Calculated properties

Mn2VBr6 (C2/m) by r2SCAN+U+rVV10 -> hole effective mass along b 3.4 m0, hole effective mass at 22° from [101] 9.7 m0
double perovskite bismuth nickel manganese oxide (P2_1/c, no. 14) by r2SCAN+U -> hole eff. mass (19° from ab-plane normal) 1.1 m0, hole effective mass along b 1.4 m0, hole effective mass at 19° from the a axis 2.8 m0
LiBaAgGeS4 (I-4, no. 82) by DFT-r2SCAN -> valence-band hole effective mass within the ab plane 0.82 m0, m_h* along c 1.2 m0
Ag2MnAuCl8 (P-1, no. 2) by r2SCAN+U -> effective mass of holes at 5° to the c-axis 1.1 m0, hole effective mass at 6° from [1−10] 2.3 m0, hole effective mass at 10° from [110] 12 m0
Ba3Si6O12N2 (P-3, no. 147) by DFT-r2SCAN -> valence-band hole effective mass within the ab plane 3.5 m0, m_h* along c 2.4 m0
CsAc2F7 (Cmmm) by DFT-r2SCAN -> hole effective mass along a 1.2 m0, hole effective mass along b 24 m0
Ba2Ni3F10 (C2/m, no. 12) by r2SCAN+U -> hole effective mass along b 2.4 m0
C13H16N4O4S (P-1) by r2SCAN+rVV10 -> hole effective mass at 4° from the a axis 2.9 m0, effective mass of holes at 14° to the c-axis 26 m0, m_h* (7° from b*) 46 m0
Cs4RbCl5 (Immm, no. 71) by r2SCAN+rVV10 -> hole effective mass along b 2.5 m0, hole effective mass along a 17 m0, m_h* along c 25 m0
Tl2Cr2GeSe6 (C2/m, no. 12) by r2SCAN+rVV10 -> hole effective mass m_h* normal to the (001) plane 0.23 m0, hole effective mass along a 0.77 m0, hole effective mass along b 8.9 m0
KMn2O(HPO4)(PO4) (P2_1/m, no. 11) by r2SCAN+U -> hole effective mass along b 1.3 m0, effective mass of holes at 16° to the c-axis 4.0 m0, hole effective mass m_h* at 16° from the (100) normal 6.9 m0
SrCu2O3 (Cmmm, no. 65) by DFT-r2SCAN -> hole effective mass along a 0.47 m0, hole effective mass along b 4.5 m0, m_h* along c 30 m0
KLiHfO3 (Cmcm) by DFT-r2SCAN -> hole effective mass along a 2.6 m0, hole effective mass along b 3.3 m0, m_h* along c 14 m0
SnV3O9 (Cc) by r2SCAN+U -> effective mass of holes at 5° to the c-axis 3.0 m0, hole effective mass along b 3.6 m0, hole effective mass m_h* at 5° from the (100) normal 17 m0
La2YNpO8 (P2/m, no. 10) by DFT-r2SCAN -> hole effective mass m_h* normal to the (001) plane 0.70 m0, hole effective mass along b 5.1 m0, hole effective mass along a 10 m0
Sr2LuSbO6 (C2/m, no. 12) by DFT-r2SCAN -> hole effective mass at 15° from the a axis 1.2 m0, hole effective mass along b 1.8 m0, hole eff. mass (15° from ab-plane normal) 3.0 m0
RbCaGeBr5 (C2/c) by r2SCAN+rVV10 -> hole effective mass m_h* at 13° from the (100) normal 0.54 m0, effective mass of holes at 13° to the c-axis 3.8 m0, hole effective mass along b 9.0 m0
RbK4Cl5 (C2/m) by r2SCAN+rVV10 -> hole effective mass m_h* at 4° from the (100) normal 3.7 m0, hole effective mass along b 3.7 m0, effective mass of holes at 4° to the c-axis 3.9 m0
C22H17N (C2, no. 5) by r2SCAN+rVV10 -> hole effective mass at 20° from [10−1] 1.8 m0, hole effective mass at 14° from [101] 4.9 m0
BaBi2Nb2O9 (Cmc21) by DFT-r2SCAN -> hole effective mass along b 2.7 m0, m_h* along c 2.9 m0, hole effective mass along a 16 m0
Ag2BeGeS4 (I-4) by DFT-r2SCAN -> valence-band hole effective mass within the ab plane 1.3 m0, m_h* along c 1.9 m0
Sr4N2Se (Cmcm) by DFT-r2SCAN -> hole effective mass along a 0.70 m0, hole effective mass along b 2.4 m0, m_h* along c 3.6 m0
BaCo(SeO3)2 (Pnma, no. 62) by r2SCAN+U -> hole effective mass along b 10 m0, m_h* along c 20 m0, hole effective mass along a 24 m0
Sr2ZrVO6 (P-1, no. 2) by r2SCAN+U -> hole eff. mass (2° from ab-plane normal) 4.8 m0, hole effective mass at 2° from [1−10] 7.8 m0